DFT results

PBEsol predicts that the (11-20) surface of Ag2CuIn [P3m1] (8.9 Å film) has an E_vac − E_F of 4.23 eV.